With r2SCAN meta-GGA, we obtain for V3Ta on an a-HfO2 substrate (remark: a learned potential made the glass) a vacuum work function of the separated metal slab of 3.905 eV and an unrelaxed work of adhesion of 3.721 J/m2. Calculations on Be3Au on amorphous Al2O3 with r2SCAN meta-GGA (remark: a learned potential made the glass) yield a vacuum work function of the separated metal slab of 4.171 eV and an unrelaxed work of adhesion of 2.463 J/m2. Calculations on Zr3Nb on an a-HfO2 substrate with r2SCAN meta-GGA (remark: a learned potential made the glass) yield a vacuum work function of the separated metal slab of 3.455 eV and an unrelaxed work of adhesion of 3.519 J/m2. With r2SCAN meta-GGA, we obtain for largely disordered Zn on amorphous Al2O3 with 4.5 O/nm² between them (remark: a learned potential made the glass) a vacuum work function of the separated metal slab of 4.970 eV. Calculations on crystalline Ru on an a-HfSiO4 substrate, with 7 O/nm² at the interface with r2SCAN meta-GGA (remark: a learned potential made the glass) yield a vacuum work function of the separated metal slab of 6.000 eV and an unrelaxed work of adhesion of 0.790 J/m2. Calculations on crystalline WZrC2 on an a-Al2O3 substrate, with 2 O/nm² at the interface with r2SCAN meta-GGA (remark: a learned potential made the glass) yield a vacuum work function of the separated metal slab of 4.990 eV and an unrelaxed work of adhesion of 2.784 J/m2. Calculations on crystalline Cu on an a-Al2O3 substrate, with 4.5 O/nm² at the interface with r2SCAN meta-GGA (remark: a learned potential made the glass) yield a vacuum work function of the separated metal slab of 5.884 eV and an unrelaxed work of adhesion of 2.884 J/m2. With r2SCAN meta-GGA, we obtain for largely disordered Ca3Ir on an a-ZrO2 substrate, with 7 O/nm² at the interface (remark: a learned potential made the glass) a vacuum work function of the separated metal slab of 3.007 eV. Calculations on crystalline HfTiC2 on an a-Al2O3 substrate, with 2 O/nm² at the interface with r2SCAN meta-GGA (remark: a learned potential made the glass) yield a vacuum work function of the separated metal slab of 4.611 eV and an unrelaxed work of adhesion of 3.458 J/m2. Calculations on crystalline Cu3Ni on an a-HfO2 substrate, with 2 O/nm² at the interface with r2SCAN meta-GGA (remark: a learned potential made the glass) yield a vacuum work function of the separated metal slab of 5.749 eV and an unrelaxed work of adhesion of 1.903 J/m2. With r2SCAN meta-GGA, we obtain for crystalline HfMoN2 on an a-Al2O3 substrate, with 4.5 O/nm² at the interface (remark: a learned potential made the glass) a vacuum work function of the separated metal slab of 5.663 eV. Calculations on crystalline TaZrN2 on an a-HfSiO4 substrate, with 7 O/nm² at the interface with r2SCAN meta-GGA (remark: a learned potential made the glass) yield a vacuum work function of the separated metal slab of 4.579 eV. With r2SCAN meta-GGA, we obtain for crystalline Zr3TaN4 on amorphous ZrO2 with 2 O/nm² between them (remark: a learned potential made the glass) a vacuum work function of the separated metal slab of 4.658 eV and an unrelaxed work of adhesion of 4.351 J/m2. Calculations on Ba3Al on amorphous HfO2 with r2SCAN meta-GGA (remark: a learned potential made the glass) yield a vacuum work function of the separated metal slab of 2.324 eV. Calculations on largely disordered Be3Ir on an a-HfO2 substrate, with 7 O/nm² at the interface with r2SCAN meta-GGA (remark: a learned potential made the glass) yield a vacuum work function of the separated metal slab of 4.212 eV. Calculations on Zr3Ta on amorphous ZrO2 with r2SCAN meta-GGA (remark: a learned potential made the glass) yield a vacuum work function of the separated metal slab of 3.483 eV and an unrelaxed work of adhesion of 4.166 J/m2. With r2SCAN meta-GGA, we obtain for largely disordered Sc3W on an a-Al2O3 substrate, with 4.5 O/nm² at the interface (remark: a learned potential made the glass) a vacuum work function of the separated metal slab of 3.178 eV. Calculations on W3Os on amorphous HfO2 with r2SCAN meta-GGA (remark: a learned potential made the glass) yield a vacuum work function of the separated metal slab of 4.361 eV and an unrelaxed work of adhesion of 2.950 J/m2. With r2SCAN meta-GGA, we obtain for largely disordered Ru3Pb on an a-HfO2 substrate, with 2 O/nm² at the interface (remark: a learned potential made the glass) a vacuum work function of the separated metal slab of 5.124 eV and an unrelaxed work of adhesion of 2.059 J/m2. Calculations on crystalline AuNi on an a-ZrO2 substrate, with 2 O/nm² at the interface with r2SCAN meta-GGA (remark: a learned potential made the glass) yield a vacuum work function of the separated metal slab of 5.603 eV and an unrelaxed work of adhesion of 1.973 J/m2. With r2SCAN meta-GGA, we obtain for CoZn on amorphous HfSiO4 (remark: a learned potential made the glass) a vacuum work function of the separated metal slab of 4.092 eV and an unrelaxed work of adhesion of 0.544 J/m2. With r2SCAN meta-GGA, we obtain for Be3Mo on an a-ZrO2 substrate (remark: a learned potential made the glass) a vacuum work function of the separated metal slab of 4.077 eV and an unrelaxed work of adhesion of 3.250 J/m2. Calculations on crystalline Re3Cr on an a-Al2O3 substrate, with 7 O/nm² at the interface with r2SCAN meta-GGA (remark: a learned potential made the glass) yield a vacuum work function of the separated metal slab of 5.625 eV and an unrelaxed work of adhesion of 1.584 J/m2. With r2SCAN meta-GGA, we obtain for crystalline Zn3Ru on an a-HfSiO4 substrate, with 4.5 O/nm² at the interface (remark: a learned potential made the glass) a vacuum work function of the separated metal slab of 4.652 eV and an unrelaxed work of adhesion of 1.953 J/m2.